First-principles data

formula	system	method	remark	quadrupole coupling C_Q of ⁶⁷Zn [MHz]	field-gradient asymmetry η
amorphous InGaZnO4 (cooled at 3 K/ps)	Zn atom (bonded to 4 O at 1.90 to 2.11 Å), defect-free, quenched sample 1	r2SCAN	such values missed their lab check; a learned potential made the glass	25.4	0.66